Simulation summary

Ni5Pt2Rh (I4/mmm) by r2SCAN+rVV10 => magnetic moment 0.72 μ_B/atom